Computed values

crystal, space group, method, remark, magnetic moment [μB/atom]
SnCd2Se4, No. 17, r2SCAN+rVV10, -, 0.00
Na2BrCl3, C2/m, r2SCAN, -, 0.00
MoTiHfN, No. 129, r2SCAN, -, 0.00
Cs2PdPb5, Cmcm, r2SCAN+rVV10, -, 0.00
MgSm2O2Se2, No. 137, PBE, 4f moments left out, 0.00
L12 Al3Y, -, r2SCAN, -, 0.00
MnHg3O2F6, No. 166, r2SCAN+U+rVV10, -, 0.00
KFeTeO6, P312, r2SCAN+rVV10, -, 0.00